First-principles data

| formula | symmetry | case | method | remark | result |
|---|---|---|---|---|---|
| Ba4SSe3(11-20) slab | R-3m, No. 166 | 11.5-Å-thick slab | r2SCAN | - | surface formation energy 0.70 J/m^2 |
| V4W5 | I4/mmm | - | r2SCAN+SOC | - | mean density of states in a window of roughly ±0.4 eV centred on EF 0.808 states/eV per atom |
| Ag6InGa8 | R-3 | neutral Ag vacancy, 30-atom cell | r2SCAN | - | mean outward NN displacement Δr around the defect -0.066 angstrom; maximum host-atom displacement 0.275 angstrom |
| chalcopyrite ZnSnP2 | I-42d, No. 122 | Ag on the Zn site (Ag(Zn)), 1 in every 8 substituted | PET-OMAD-S+D3(BJ) (machine-learned potential) | - | substitution energy E_sub 1.33 eV |
| PdNi2Si2 | P4/mbm, No. 127 | - | HISS | - | mean density of states in a window of roughly ±0.4 eV centred on EF 0.104 states/eV per atom |
| Na2Li4W3O12 | P-1 | - | r2SCAN | - | E_form -2.37 eV atom⁻¹ |
| InBiS2 | - | slab cut parallel to the (100) plane, around 12 Å in thickness, indices relative to the ordered structure's axes, outermost S exchanged for Te | HISS+SOC | - | calculated band-gap energy 0.00 eV |
| Ca2Cu3O5(100) slab | Cmmm, No. 65 | 3.8-Å-thick slab | r2SCAN | - | average nearest-neighbor distance ⟨dNN⟩ 1.960 angstrom; height difference between the highest and lowest nuclei in the film 2.338 angstrom; shortest interatomic contact 1.853 angstrom |
| NiBi2F8 | C2/m, No. 12 | freestanding sheet, N = 2 layers | r2SCAN+rVV10 | not the ground state | average nearest-neighbor distance ⟨dNN⟩ 2.153 angstrom; vertical distance between the top and bottom atoms 6.629 angstrom; mean interlayer spacing ⟨d⟩ 4.020 angstrom |
| Rb3KS2 | P-4m2, No. 115 | - | HSE06 | - | calculated largest energy gap near the Fermi level 2.919 eV; calculated HOMO-LUMO energy gap ΔEHL 2.919 eV |
| V3Te2 | I4/mmm, No. 139 | freestanding sheet, 1L | PBEsol+DMFT | - | largest persistent d-electron local moment in the paramagnet 0.222 μ_B; max. instantaneous d moment 1.938 μ_B; QP mass enhancement 1.302 |
| Hg3Zn2Te5 | Cm, No. 8 | neutral Hg vacancy defect (Vac(Hg)) (site 1 of 3), supercell size: 30 atoms | HSE06 | - | calculated largest energy gap near the Fermi level 0.616 eV; calculated HOMO-LUMO energy gap ΔEHL 0.000 eV |
| HfTiPd4 | Cmmm, No. 65 | - | BEEF-vdW | - | calculated band-gap energy 0.00 eV |
| SrRhAl4Si2 | P4/mmm, No. 123 | Ag on the Rh site (Ag(Rh)), with 12.5% silver | r2SCAN+SOC | - | mean density of states in a window of roughly ±0.4 eV centred on EF 0.229 states/eV per atom |
| CdZn3O4(100) slab | I-42m, No. 121 | 7.0-Å-thick slab | HSE06 | - | ionization potential 7.11 eV |
| B1 PbTe | - | neutral Pb-on-Te antisite defect (Pb(Te)), supercell size: 32 atoms | r2SCAN | doubtful: the moment doesn't fit the electron count, so bands are partly filled on this k-mesh | net magnetic moment of the simulation cell (spin only) 0.996 μ_B; maximum site-projected spin moment 0.193 μ_B |
| In4GaP5 | I-4 | (100) surface, 9.1 Å film | r2SCAN | - | surface formation energy 1.06 J/m^2 |
| Ti2W2C3(001) slab | C2/m, No. 12 | 5.1-Å-thick slab | PBEsol | - | calculated band-gap energy 0.00 eV |
| TaNbP2 | C2 | neutral Nb vacancy (site 2 of 2), 36-atom cell, from the pure elements | PBEsol | doubtful | energy of formation 4.81 eV |
| BaCu2O2 | I41/amd | Hf substituting for Cu, 1 in 12 | r2SCAN+D3(BJ) | - | calculated HOMO-LUMO energy gap ΔEHL 0.000 eV |
| Sc3SnO | P4/mbm, No. 127 | - | r2SCAN | - | cell length a 6.146 angstrom; unit cell dimension c 4.673 angstrom; mass per unit volume 5.072 g/cc; average nearest-neighbor distance ⟨dNN⟩ 2.380 angstrom; shortest interatomic contact 2.209 angstrom |
| TiVInC | P-3m1, No. 164 | Sn on the In site (Sn(In)), 1 in every 8 substituted | HSE06 | - | mean density of states in a window of roughly ±0.4 eV centred on EF 0.389 states/eV per atom |
| Ga8AsP3Sb4 | C2/m, No. 12 | - | MACE-MPA-0 (machine-learned potential) | - | vt (polycrystal) 2.009 km/s; Debye characteristic temperature from elastic data 243.7 K |
| CaCuAs | I4_1md, No. 109 | - | r2SCAN | - | cell length a 4.110 angstrom; unit cell dimension c 14.30 angstrom; mass per unit volume 4.910 g/cc; average nearest-neighbor distance ⟨dNN⟩ 2.629 angstrom; shortest interatomic contact 2.374 angstrom |